DFT results

formula, case, functional, remark, lower limit of log10 of the uptake rate on Cu(111) over that on InGaZnO4 (150 °C), lower limit of log10 of the uptake rate on Cu(111) over that on InGaZnO4 (250 °C), lower limit of log10 of the uptake rate on Cu(111) over that on InGaZnO4 (350 °C), upper limit of log10 of the uptake rate on Cu(111) over that on InGaZnO4 (150 °C), upper limit of log10 of the uptake rate on Cu(111) over that on InGaZnO4 (250 °C), upper limit of log10 of the uptake rate on Cu(111) over that on InGaZnO4 (350 °C)
clean (111) surface of copper in comparison with amorphous InGaZnO4 bearing 6.9 OH per square nanometer, "initial uptake of HfCl4 after the inhibitor (dimethylamino)trimethylsilane (100 Pa; a layer with a one-molecule gap in each cell wherever it stays), gas-phase precursor at a pressure of 10 Pa", transition-state theory on optB88-vdW//r2SCAN+rVV10 (no better than guessing on published processes), "r2SCAN+rVV10 missed its lab check on sticking probabilities; first steps on ideal surfaces, not a film's selectivity; one patch of a glass that a learned potential made; the limits are for a further step that takes 1 s or no time; the slab has a lower form; this approach missed its lab check on selectivity; uptake on InGaZnO4 is rough", -7.3, -7.9, -8.8, 0.7, 1.7, 3.0